Cu₂PtY₃Mg₃ (No. 189), pressure: 8 GPa
functional: WC
DOS within ~0.2 eV of EF: 0.966 states/eV per atom